Computed values

HSE06+D3(BJ)//r²SCAN+rVV10 run on 2-atom zinc cluster on the bare (0001) face of β-Si3N4, minimum-energy configuration found, non-reacted with the surface (remark: the same calculation in r2SCAN+rVV10 missed its lab check; the intact adatom is only metastable; the surface is metastable, as it has a lower form; the flat form isn't level) finished: binding energy per atom against isolated adatoms (positive if bound) = 0.02 eV, energy to detach one atom as an isolated adatom = 0.03 eV
HSE06 on r²SCAN+rVV10 geometries run on polar Pca2₁ phase of ZrO2 with 6.25 cat.% La and compensating vacancies on 1.56% of O sites, Zr30La2O63 SQS (one configuration), (111) film strained biaxially by 0%, collective polarization reversal, o-t-o path finished: calculated band gap (at the transition state) = 4.9 eV
DFT (r2SCAN) run on hafnon (HfSiO4), Fe_Si finished: Bader charge of the Fe atom (defect charge +2) = 1.92 e, Bader charge of the Fe atom (defect charge +1) = 1.89 e, Bader charge of the Fe atom (defect charge 0) = 1.84 e, Bader charge of the Fe atom (defect charge -1) = 1.77 e, Bader charge of the Fe atom (defect charge -2) = 1.39 e, Bader charge of the Fe atom (defect charge -3) = 1.04 e
rev-vdW-DF2 run on the reaction 3 Mo((CH3)3CN)2(N(CH3)2)2(g) + 5 SiCl4(g) → Mo3Si(s) + 6 CH3C(CH2)CH3(g) + 6 CH3NCH2(g) + 4 SiCl2(g) + 3 N2(g) + 12 HCl(g) (remark: this method missed its lab check, putting depositions too far uphill) finished: electronic reaction energy = 25.45 eV, reaction free energy with each gas at 1 bar (200 °C) = 5.87 eV, reaction free energy with each gas at 1 bar (300 °C) = 2.30 eV, reaction free energy with each gas at 1 bar (400 °C) = -1.27 eV
PBEsol ΔSCF on r²SCAN+rVV10 geometries run on clean AlN(10-10), As atom (in AsH2; bonded to 2 H, and to 2 Al of the surface) of reacted AsH3 (split into AsH2 (on Al) and H (on N)), adsorbate coverage of 1.08 per nm² (remark: its lab check passed, but had no case like this; its calibration, in a metal, may not carry over; other products may be lower) finished: core-level As 3d5/2 binding energy (from the vacuum level of the adsorbate-free surface, calibrated to one measured line) = 46.59 eV
HISS run on N_O near the Al2O3/Al0.25Ga0.75N(0001) interface, 4.5 Å inside the a-Al2O3 layer, measured from interface 2 with the N-face (000-1) of Al0.25Ga0.75N, site bonded to 3 Al atoms (remark: one site in one model; the same calculation in HSE06 missed its lab check) finished: effective correlation energy U (charge 0) = 0.65 eV
r²SCAN+rVV10 run on (-111)-oriented monoclinic HfO2 after surface hydroxylation (2.3 × 10¹⁴ terminal and 2.3 × 10¹⁴ bridging OH groups/cm²), surface Hf atom (bonded to 6 O, and to F of the adsorbate; 1.5 Å below the adsorbate-free surface's top heavy atom) beside reacted SF4 (split into F3S (on O) and F (on Hf)), adsorbate coverage of 0.76 per nm² (remark: other products may be lower) finished: shortest bond length Hf-O = 2.08 Å, longest bond length Hf-O = 2.31 Å, bond length Hf-F (to the adsorbate) = 1.97 Å
LAK on r²SCAN geometries run on amorphous oxide with a metal composition of In:Ga:Zn = 5:1:6, O atom (bonded to 2 In and 1 Ga; 2.84 Å from the defect) at an O vacancy holding one H (charge +1; as H on metal; the missing O was bonded to 2 In and 2 Zn; nearest metals Zn at 2.0 Å, In at 2.1 Å, In at 2.1 Å, Ga at 3.7 Å and Ga at 3.7 Å) (remark: such values missed their lab check; a learned potential made the glass; includes a lasting rearrangement of the glass) finished: quadrupole coupling C_Q of ¹⁷O = 4.20 MHz
HSE06-D3(BJ)//r²SCAN+rVV10 run on Si(100)-(2×1), with one NH2 and one H on each dimer, and every NH2 on the same side of the row, reaction N-H* + ZrCl4 → N-ZrCl3* + HCl (first ligand exchange), 1.18 nm² cell (remark: r2SCAN+rVV10 missed its lab check on barriers; a higher saddle may lie on the way) finished: activation barrier (largest rise from a minimum to a saddle) = 1.12 eV
harmonic transition-state theory on RPBE//rev-vdW-DF2 run on reaction ScCp2Cl* → ScCp2* + Cl* on Al/Sc-terminated Al3Sc(111) precovered with 6.9 CH3 per nm², supercell area of 2.03 nm² (remark: may be too fast, as any rise to the separated fragments isn't counted; the reactant is unbound in this method, so this means little) finished: log10 of the forward rate constant in s⁻¹ (200 °C) = -1.2, log10 of the forward rate constant in s⁻¹ (300 °C) = 1.2, log10 of the forward rate constant in s⁻¹ (400 °C) = 2.9
harmonic transition-state theory on rev-vdW-DF2 run on reaction SiH3N(CH3)2* → SiH2N(CH3)2* + H* on Si-terminated IrSi(011) (axes b < a < c) precovered with 3.8 PF3 per nm², supercell area of 1.57 nm² (remark: this method missed its lab check on clean surfaces' barriers; the layer rearranges into a higher form than its reference, and a lower one may exist; any barrier to entering the layer is left out; may be too fast, as any rise to the separated fragments isn't counted) finished: log10 of the reaction probability per collision from the gas (300 °C, if the layer doesn't block it) = -3.8
HISS run on near-interfacial V_O center in the SiO2 (amorphous)/β-Ga2O3(-201) stack, 1.7 Å into the β-Ga2O3 from interface 1, total charge +2, reaction: H in the O vacancy + H on a nearby anion → the vacancy + H2 (remark: one path at one site in one model; the reactants have a lower arrangement; not checked against measurements) finished: forward barrier = 1.14 eV, reaction energy (final less initial state) = 0.52 eV
ωB97M-V//ωB97X-D3(BJ) run on gaseous GaMe2(PH3), name: dimethyl(phosphine)gallium (remark: not checked against measurements) finished: adiabatic electron affinity (the anion is in loosely held pieces) = 0.90 eV, anion vertical detachment energy (the anion is in loosely held pieces) = 1.40 eV
rev-vdW-DF2 run on (CH3)2NNH2* dissociation into N(CH3)2* and NH2* on Ir(111) with 7.8 preadsorbed CO per nm², supercell area of 1.03 nm² (remark: this method missed its lab check on clean surfaces' barriers; the layer rearranges into a higher form than its reference, and a lower one may exist) finished: activation barrier from the adsorbed reactant = 0.78 eV, energy of the transition state less that on the clean surface, both relative to the gas = 1.22 eV
r²SCAN on HSE06 geometries run on baddeleyite (ZrO2), Pb_Zr, charge -1, spin 1/2, about C1 symmetry, nucleus: Zr with 7 O at 2.00 to 2.28 Å, 3.95 Å from the atom with the most spin (remark: this charge is never the stable one; the isotropic part is numerically unsure by about 3 MHz; the isotropic part lacks core polarization; in a test radical the isotropic part was over 25% off the all-electron value) finished: isotropic ⁹¹Zr hyperfine coupling a = -2.70 MHz
r²SCAN+rVV10 on rescaled rev-vdW-DF2 geometries run on Ir_Ni defect 1.4 Å beneath the Al-terminated (100) surface of NiAl (remark: the same calculation in rev-vdW-DF2 missed its lab check on pure metals; the clean slab may be magnetic) finished: substitution energy (Ir taken from solid Ir, Ni returned to ferromagnetic solid Ni) = -0.69 eV
DFT (r2SCAN) run on C-type Y2O3, H_i-Hf_Y complex, charge state 0, at the Y site with 6 O neighbors at 2.28 Å (remark: such values missed their lab check, which had only other elements) finished: initial-state Y 3d binding-energy shift from the perfect crystal (one atom 2.0 Å from the defect's centre) = 0.12 eV, initial-state Y 3d binding-energy shift from the perfect crystal (one atom 2.5 Å from the defect's centre) = 0.03 eV, initial-state Y 3d binding-energy shift from the perfect crystal (one atom 3.4 Å from the defect's centre) = 0.06 eV, initial-state Y 3d binding-energy shift from the perfect crystal (one atom 4.4 Å from the defect's centre) = -0.03 eV, initial-state Y 3d binding-energy shift from the perfect crystal (one atom 4.9 Å from the defect's centre) = 0.19 eV
transition-state theory with Eckart tunneling on CCSD(T)//ωB97X-D3(BJ) run on the gas-phase protolysis SiH2(N(CH3)2)(OH) + H2O → SiH(N(CH3)2)(OH)2 + H2 (remark: the same calculation in ωB97M-V missed its lab check on rates) finished: log10 of the rate constant in cm³ molecule⁻¹ s⁻¹ (100 °C, high-pressure limit) = -31.9, log10 of the rate constant in cm³ molecule⁻¹ s⁻¹ (200 °C, high-pressure limit) = -28.3, log10 of the rate constant in cm³ molecule⁻¹ s⁻¹ (300 °C, high-pressure limit) = -25.8, log10 of the rate constant in cm³ molecule⁻¹ s⁻¹ (400 °C, high-pressure limit) = -24.1
RPBE//r²SCAN+rVV10 run on amorphous SiO2 with 1.4 free OH per nm², ligand transfer O* + PF5 → O-PF4* + F*, which hands F to a top Si atom (originally bonded to 4 O), 1.45 nm² cell (remark: not checked against measurements; one patch of a glass that a learned potential made; other bonds change too; the site is in a strained three-membered ring; the surface is metastable, as it has a lower form) finished: reverse barrier = 1.78 eV
r²SCAN ΔSCF on r²SCAN+rVV10 geometries run on surface-hydroxylated (0001) α-Al2O3 (areal density of bridging OH = 15.3 nm⁻²), F atom (bonded to Ta; accepting an H bond from O; one of 5 alike) of intact adsorbed TaF5, adsorbate coverage of 0.73 per nm² (remark: not checked against measurements; a bond of the surface opens) finished: core-level F 1s binding-energy shift (relative to F bonded to Ta in gaseous TaF5, a mean over 5 such atoms) = -2.88 eV, initial-state part of the F 1s shift (relative to F bonded to Ta in gaseous TaF5, a mean over 5 such atoms) = -1.81 eV, final-state (screening) part of the F 1s shift (relative to F bonded to Ta in gaseous TaF5, a mean over 5 such atoms) = -1.07 eV
RPBE on rescaled PBEsol geometries run on Ni (Fm-3m, no. 225), free-standing 1.21 nm thick (100) film, 7-atomic-layer-thick film finished: largest atomic magnetic moment = 0.74 μB, lowest atomic magnetic moment (negative if opposed to the largest) = 0.64 μB, net sum of the atomic magnetic moments (per 7-atom cell) = 4.80 μB
B3LYP-D4/C-PCM with no outer waters run on [Fe(C2O4)(OH)(H2O)3]⁻(aq), octahedral, quintet, ligand bound by 2 carboxyl O; ligand, in any protonation state: oxalate finished: highest harmonic wavenumber = 3837 cm-1
r²SCAN on HSE06 geometries run on β-Ga2O3 (C2/m), In on Ga's site next to Li on Ga's site, charge -1, spin 1/2, on the Ga site with 4 O at a mean 1.84 Å and the Ga site with 6 O at a mean 2.00 Å, about C1 symmetry, nucleus: Li with 4 O at 1.83 to 2.00 Å, part of the defect, 2.0 Å from the atom with the most spin finished: isotropic ⁷Li hyperfine coupling a = -3.80 MHz, axial ⁷Li hyperfine coupling b (A∥ = a + 2b) = 2.52 MHz, quadrupole coupling eQVzz/h of ⁷Li = -0.20 MHz, net spin on the atom (in its Voronoi cell) = -0.003 electrons
hybrid DFT (HSE06) run on B1 MgO, Li_Mg-Ga_Mg complex, spin-1/2 center with charge +1, near-Cs symmetry (remark: HSE06, which gave the structure, may spread the hole too far) finished: net spin on all the Ga atoms = 0.00 electrons, net spin on all the Li atoms = 0.00 electrons, net spin on all the Mg atoms = -0.03 electrons, net spin on all the O atoms = 1.03 electrons